We ran Stillinger-Weber (force field) on Hg2Zn2STe3 in R3m and found that its K0 is 52 GPa.
When Ag2ClI in P3m1 is calculated with PET-OMAD-S (machine-learned potential), the K0 is 33 GPa.
We ran PET-OMat-S+D3(BJ) (machine-learned potential) on AgCdSbS4 in I-4 and found that its K0 is 25 GPa.
We ran r2SCAN+D3(BJ) on MoNb2WSe8 in Pmm2 and found that its K0 is 50 GPa.
When CoCu4In7 in Cmm2 is calculated with MACE-MPA-0 (machine-learned potential), the K0 is 61 GPa.
When Nb3Ag in Pm-3n is calculated with DFT (PBEsol), the K0 is 181 GPa.
When BiAlCl6 in R-3 is calculated with DFT (PBEsol), the K0 is 28 GPa.
When L12 ScIr3 is calculated with hybrid DFT (HSE06), the K0 is 271 GPa.
We ran PET-OMat-S (machine-learned potential) on SrMg3SiN4 in Cm and found that its K0 is 109 GPa.
When Ag2ZnGeSe3Te in Cm is calculated with PET-OMat-S (machine-learned potential), the K0 is 46 GPa.
We ran DFT (PBEsol) on ordered LuTe0.5S0.5 in P63/mmc and found that its K0 is 90 GPa.
When CuGaSiTe4 in I-4 is calculated with DFT (PBEsol), the K0 is 36 GPa.
When Ni2AuAgIn4 in P2/m is calculated with DFT (r2SCAN), the K0 is 89 GPa.
We ran PET-OMat-S (machine-learned potential) on La2CoAg in R-3m and found that its K0 is 41 GPa.
We ran SevenNet-l3i5 (machine-learned potential) on Ti2Co4Al3 in P-3m1 and found that its K0 is 176 GPa.
We ran EAM (force field) on FeCo5 in Cmmm and found that its K0 is 167 GPa.
When MoPtGe in Pnma is calculated with PET-OMat-S (machine-learned potential), the K0 is 199 GPa.
When In2GaAl2As5 in I-4m2 is calculated with DFT (r2SCAN), the K0 is 68 GPa.
We ran DFT (PBEsol) on In4PAsSb2 in Amm2 (at 1 GPa) and found that its K0 is 55 GPa.
When PtCuPO2 in Cmc21 is calculated with MACE-MPA-0 (machine-learned potential), the K0 is 64 GPa.
We ran DFT (PBEsol) on MgAg2MoSe4 in I-4 (remark: not the ground state) and found that its K0 is 56 GPa.
We ran HSE06+D3(BJ) on V2O5 in P-1 and found that its K0 is 68 GPa. Experimentally, V2O5 (Pmmn) has a bulk modulus of 50 GPa.
When Na8AgAuBr6 in Immm is calculated with PET-OMAD-S (machine-learned potential), the K0 is 19 GPa.
When SiCl3 in R-3 is calculated with rev-vdW-DF2, the K0 is 8 GPa.